Simulation summary

Within r2SCAN+SOC, NiK2Cl5 in #107 (on the lattice of Rb2NiCl5) is found to have a magnetization M of 0.12 μB/atom.
Within DFT (LDA), MnSe (manganese selenide) in #63 (remark: not the ground state) is found to have a magnetization M of 2.29 μB/atom.
Within r2SCAN+D3(BJ), ordered Hf0.5Ti0.5VSeTe3 in #1 (on the lattice of HfTiZr2Se2Te6) is found to have a magnetization M of 0.23 μB/atom.
Within HSEsol, Cu4NiCo5 in #156 is found to have a magnetization M of 1.01 μB/atom.
Within DFT-PBEsol, PdNiCo2 in #129 (on the lattice of Co2PtPd) is found to have a magnetization M of 1.15 μB/atom.
eriochalcite (H4CuO2Cl2) was studied in HSE06+D3(BJ), where its magnetization M equals 0.11 μB/atom.
Within vdW-DF2, Pd7Co in #139 is found to have a magnetization M of 0.51 μB/atom.
Cu2P2O7 (copper pyrophosphate) in #14 was studied in DFT-PBEsol, where its magnetization M equals 0.18 μB/atom.
Within MS-B86bl, PbCo2Mn in #225 is found to have a magnetization M of 1.33 μB/atom.
Within DFT-r2SCAN, V2NaS2O in #123 is found to have a magnetization M of 0.00 μB/atom.
Within LDA+SOC, CrGa2TeO8 in #65 (+1.2% biaxial strain in the (001) plane) is found to have a magnetization M of 0.17 μB/atom.
Within DFT (LDA), AgRuF6 in #163 is found to have a magnetization M of 0.38 μB/atom.